Task: estimate the mTASK result for a (110) slab of zircon-type CeSiO₄ (9.9-Å-thick slab).
Answer: E_vac − E_VBM 7.5 eV

Task: estimate the r2SCAN result for a (100) slab of Ag₂ClBr (space group Fmm2, No. 42) (5.6-Å-thick slab).
Answer: E_vac − E_VBM 6.2 eV

Task: estimate the r2SCAN result for a (110) slab of Cs₅HF₄ (space group I4/m, No. 87) (6.7-Å-thick slab).
Answer: E_vac − E_VBM 3.3 eV

Q: What does r2SCAN give for a (110) slab of CuBaAs (space group I4₁md, No. 109) (7.8-Å-thick slab)?
A: The E_vac − E_VBM is 3.3 eV.

Q: What does LDA give for a freestanding sheet of InSbSe₃ (space group P3m1, No. 156) (3-layer-thick film) (remark: doubtful)?
A: The E_vac − E_VBM is 4.7 eV.

Q: What does PBEsol give for a (010) slab of BiLaO₂Se (space group P2₁/m, No. 11) (8.1-Å-thick slab)?
A: The E_vac − E_VBM is 4.3 eV.

Task: estimate the TASK result for a (11-20) slab of TlRbI₂ (space group R3m, No. 160) (14.7-Å-thick slab).
Answer: E_vac − E_VBM 5.4 eV

Q: What does LDA give for a (100) slab of Cu₂SiS₃ (space group Imm2, No. 44) (10.9-Å-thick slab)?
A: The E_vac − E_VBM is 5.5 eV.

Task: estimate the HSE06 result for a freestanding sheet of Mo₄S₅Se₂Te (remark: doubtful).
Answer: E_vac − E_VBM 5.7 eV

Task: estimate the HISS result for a (010) slab of YbBr₂ (space group Pbca, No. 61) (13.5-Å-thick slab).
Answer: E_vac − E_VBM 7.0 eV

Task: estimate the HSE06 result for a (100) slab of MgRb₂Cl₂I₂ (space group I4/mmm, No. 139) (7.6-Å-thick slab).
Answer: E_vac − E_VBM 5.9 eV

Task: estimate the r2SCAN result for the (100) surface of CaMgGe (space group Pnma) (11.1 Å film).
Answer: E_vac − E_VBM 2.1 eV